[r2SCAN] PbZnF6 [R-3]: magnetization M = 0.00 Bohr magnetons per atom
[HSE06] MgAl2SiN4 [Pmn21]: magnetization M = 0.00 Bohr magnetons per atom
[r2SCAN] Na3F2 [R-3m]: magnetization M = 0.00 Bohr magnetons per atom
[r²SCAN+rVV10] LiGe3N4 [Imm2]: magnetization M = 0.00 Bohr magnetons per atom
[r²SCAN+U] CoAlO3 [R-3]: magnetization M = 0.00 Bohr magnetons per atom
[r2SCAN] Mg2HfZr3N6 [C2]: magnetization M = 0.00 Bohr magnetons per atom
[HSE06] ZrPtCd2 [Fm-3m]: magnetization M = 0.00 Bohr magnetons per atom
[r2SCAN] keatite (silica): magnetization M = 0.00 Bohr magnetons per atom